YIrSi<sub>3</sub> [I4mm], r2SCAN structure by LAK -> ballistic conductance per unit area across the (001) plane 0.369 ×10¹⁵ S/m², ballistic conductance per unit area across the (100) plane 0.352 ×10¹⁵ S/m², ballistic conductance per unit area across the (110) plane 0.357 ×10¹⁵ S/m², ballistic conductance per unit area across the (101) plane 0.371 ×10¹⁵ S/m², ballistic conductance per unit area across the (111) plane 0.360 ×10¹⁵ S/m²
Heusler Ni<sub>2</sub>ZrIn [Fm-3m], r2SCAN structure by DFT-PBEsol -> ballistic conductance per unit area across the (001) plane 0.647 ×10¹⁵ S/m², ballistic conductance per unit area across the (110) plane 0.702 ×10¹⁵ S/m², ballistic conductance per unit area across the (111) plane 0.755 ×10¹⁵ S/m²
HfCuSi<sub>2</sub> [P4/nmm], r2SCAN structure by hybrid DFT (HSE06) -> ballistic conductance per unit area across the (001) plane 0.400 ×10¹⁵ S/m², ballistic conductance per unit area across the (100) plane 0.570 ×10¹⁵ S/m², ballistic conductance per unit area across the (110) plane 0.523 ×10¹⁵ S/m², ballistic conductance per unit area across the (101) plane 0.559 ×10¹⁵ S/m², ballistic conductance per unit area across the (111) plane 0.524 ×10¹⁵ S/m²
ZrIr [Cmcm] by LAK (remark: not checked against measurements) -> ballistic conductance per unit area across the (111) plane 0.546 ×10¹⁵ S/m², orientation-averaged ballistic conductance per unit area 0.428 ×10¹⁵ S/m²
LaPd5 [P6/mmm], r2SCAN structure by hybrid DFT (HSE06) -> ballistic conductance per unit area across the (0001) plane 0.622 ×10¹⁵ S/m², ballistic conductance per unit area across the (10-10) plane 0.514 ×10¹⁵ S/m², ballistic conductance per unit area across the (11-20) plane 0.523 ×10¹⁵ S/m², ballistic conductance per unit area across the (10-11) plane 0.638 ×10¹⁵ S/m²
ZrPdSb [Pnma], r2SCAN structure, axes b < a < c by DFT-PBEsol -> ballistic conductance per unit area across the (111) plane 0.253 ×10¹⁵ S/m²
HP-LaPdSn, r2SCAN structure by r2SCAN + SOC -> ballistic conductance per unit area across the (0001) plane 0.223 ×10¹⁵ S/m², ballistic conductance per unit area across the (10-10) plane 0.106 ×10¹⁵ S/m², ballistic conductance per unit area across the (11-20) plane 0.106 ×10¹⁵ S/m², ballistic conductance per unit area across the (10-11) plane 0.210 ×10¹⁵ S/m²
B2 TiRh by DFT-PBEsol (remark: not checked against measurements; the lattice has imaginary phonons at 295 K in one or more functionals) -> ballistic conductance per unit area across the (001) plane 1.42 ×10¹⁵ S/m², ballistic conductance per unit area across the (110) plane 1.43 ×10¹⁵ S/m², ballistic conductance per unit area across the (111) plane 1.44 ×10¹⁵ S/m², orientation-averaged ballistic conductance per unit area 1.43 ×10¹⁵ S/m²
SrAuSi<sub>3</sub> [I4mm], r2SCAN structure by DFT-PBEsol -> ballistic conductance per unit area across the (001) plane 0.196 ×10¹⁵ S/m², ballistic conductance per unit area across the (100) plane 0.500 ×10¹⁵ S/m², ballistic conductance per unit area across the (110) plane 0.518 ×10¹⁵ S/m², ballistic conductance per unit area across the (101) plane 0.469 ×10¹⁵ S/m², ballistic conductance per unit area across the (111) plane 0.499 ×10¹⁵ S/m²
LiGe [I4<sub>1</sub>/amd], r2SCAN structure by DFT (r2SCAN) -> ballistic conductance per unit area across the (001) plane 0.367 ×10¹⁵ S/m², ballistic conductance per unit area across the (100) plane 0.419 ×10¹⁵ S/m², ballistic conductance per unit area across the (110) plane 0.434 ×10¹⁵ S/m², ballistic conductance per unit area across the (101) plane 0.418 ×10¹⁵ S/m², ballistic conductance per unit area across the (111) plane 0.433 ×10¹⁵ S/m²
413 MAX phase AlTi<sub>4</sub>N<sub>3</sub>, r2SCAN structure by DFT-PBEsol -> ballistic conductance per unit area across the (0001) plane 0.127 ×10¹⁵ S/m², ballistic conductance per unit area across the (10-10) plane 0.130 ×10¹⁵ S/m², ballistic conductance per unit area across the (11-20) plane 0.130 ×10¹⁵ S/m², ballistic conductance per unit area across the (10-11) plane 0.130 ×10¹⁵ S/m²
PtHg<sub>2</sub> [P4/mmm], r2SCAN structure by hybrid DFT (HSE06) (remark: the lattice has imaginary phonons at 295 K in one or more functionals) -> ballistic conductance per unit area across the (001) plane 0.529 ×10¹⁵ S/m², ballistic conductance per unit area across the (100) plane 0.540 ×10¹⁵ S/m², ballistic conductance per unit area across the (110) plane 0.662 ×10¹⁵ S/m², ballistic conductance per unit area across the (101) plane 0.497 ×10¹⁵ S/m², ballistic conductance per unit area across the (111) plane 0.486 ×10¹⁵ S/m²
LiAg<sub>2</sub>Ge [Fm-3m], r2SCAN structure by LAK -> ballistic conductance per unit area across the (001) plane 0.652 ×10¹⁵ S/m², ballistic conductance per unit area across the (110) plane 0.642 ×10¹⁵ S/m², ballistic conductance per unit area across the (111) plane 0.650 ×10¹⁵ S/m²
B19 MoIr by RPBE (remark: not checked against measurements) -> ballistic conductance per unit area across the (111) plane 1.12 ×10¹⁵ S/m², orientation-averaged ballistic conductance per unit area 1.08 ×10¹⁵ S/m²
Lu<sub>3</sub>Pd<sub>2</sub>Ga<sub>9</sub> [Immm], r2SCAN structure, axes a < b < c by hybrid DFT (HSE06) -> ballistic conductance per unit area across the (111) plane 0.212 ×10¹⁵ S/m²
L12 ZrRh<sub>3</sub>, r2SCAN structure by r2SCAN + SOC -> ballistic conductance per unit area across the (001) plane 0.978 ×10¹⁵ S/m², ballistic conductance per unit area across the (110) plane 1.00 ×10¹⁵ S/m², ballistic conductance per unit area across the (111) plane 1.03 ×10¹⁵ S/m²